DFT results

We ran r²SCAN on Cl substituting for Si at the coincidence interface of B20 CoSi(001) with bcc Ta(110) (one solute atom per 1.15 nm², matched at 6:15 surface cells, rotated by 1°, Ta strained by 2.7% and -3.2%) (remark: not checked against measurements; an idealized interface, with no sites tried inside the Ta; the host has moments that may be an artifact; the interface was relaxed in a higher electronic state; the conductor would break within itself first) and found that its free surface segregation energy, bulk CoSi substitutional site → CoSi fracture surface (negative when surface-bound) is -5.32 eV.